DFT (r2SCAN) predicts that IrSbAs (P21/c) has a mean electron mass of 0.91 electron masses.